First-principles data

chromium nickel boride (Cr2NiB2) [Immm] / hybrid DFT (HSE06) / electronic DOS in a window of about ±0.2 eV centered on the Fermi energy 0.304 states/eV per atom